With HSE06 on r²SCAN geometries, we obtain for an O atom (neighbours Ga at 1.88 Å (which has 4 O), Ga at 1.91 Å (4 O), In at 2.19 Å (4 O); 2.44 Å from the defect) at an O vacancy holding one H (charge 0; as H on metal; the missing O was bonded to 3 In; nearest metals In at 2.1 Å, In at 2.2 Å, In at 2.3 Å, Ga at 3.0 Å and Zn at 3.4 Å) in amorphous In-Ga-Zn oxide (In:Ga:Zn = 4:2:3) (remark: not checked against measurements; a learned potential made the glass; it may ionize in a larger cell; this form is never the stable one in HSE06) an isotropic component of the ¹⁷O hyperfine tensor of -111 MHz, a principal ¹⁷O hyperfine coupling constant of smallest magnitude of -101 MHz, a principal value of A(¹⁷O) with the second-largest magnitude of -101 MHz and a principal ¹⁷O hyperfine coupling constant of largest magnitude of -131 MHz.